Computed values

We ran DD-RSH-CAM with spin-orbit coupling on pyrite-type MgSe2 in Pa-3 and found that its calculated band gap E_g is 3.0 eV.